Computed values

G0W0@r2SCAN, before the exciton gives LiZn2AlS4 (I-42m) a calculated G₀W₀ quasiparticle gap (excitonic effects neglected) of 4.75 eV.
G0W0@r2SCAN, before the exciton gives Ca2WPN5 (P2) a calculated G₀W₀ quasiparticle gap (excitonic effects neglected) of 3.48 eV.
G0W0@r2SCAN, before the exciton gives gurimite (barium orthovanadate) a calculated G₀W₀ quasiparticle gap (excitonic effects neglected) of 6.15 eV.
G0W0@r2SCAN, before the exciton predicts that lithium orthotantalate (Pmn21) has a calculated G₀W₀ quasiparticle gap (excitonic effects neglected) of 8.00 eV.
G0W0@r2SCAN, before the exciton gives NaScSi2O6 (C2/c) a calculated G₀W₀ quasiparticle gap (excitonic effects neglected) of 8.70 eV.
G0W0@r2SCAN, before the exciton gives lithium metaborate (Pna21) a calculated G₀W₀ quasiparticle gap (excitonic effects neglected) of 11.59 eV.
G0W0@r2SCAN, before the exciton predicts that Cs2TlAlH6 (Fm-3m) has a calculated G₀W₀ quasiparticle gap (excitonic effects neglected) of 2.53 eV.
G0W0@r2SCAN, before the exciton gives cubic perovskite rubidium calcium hydride a calculated G₀W₀ quasiparticle gap (excitonic effects neglected) of 6.22 eV.
G0W0@r2SCAN, before the exciton gives K2Mo3O10 (C2/c) a calculated G₀W₀ quasiparticle gap (excitonic effects neglected) of 5.76 eV.
G0W0@r2SCAN, before the exciton gives BaBiO2I (Cmcm) a calculated G₀W₀ quasiparticle gap (excitonic effects neglected) of 4.50 eV.
G0W0@r2SCAN, before the exciton gives ordered Ca3W0.5Mo0.5O6 (R-3) a calculated G₀W₀ quasiparticle gap (excitonic effects neglected) of 4.74 eV.
G0W0@r2SCAN, before the exciton gives Sc3Cu3Sb4 (I-43d) a calculated G₀W₀ quasiparticle gap (excitonic effects neglected) of 0.65 eV.